Formula  Space group  System  Theory  Hf Bader charge q (ground state) [e]  Hf Bader charge variation ΔQ with respect to the perfect lattice [e]
monoclinic hafnium oxide  P21/c  carbon–niobium complex (C_O–Nb_Hf), charge -1, on the O site with 4 Hf at 2.14 to 2.25 Å, atom: Hf with 6 O at 2.05 to 2.27 Å and 1 C at 2.20 Å, 2.2 Å from the defect  r2SCAN  2.54  -0.11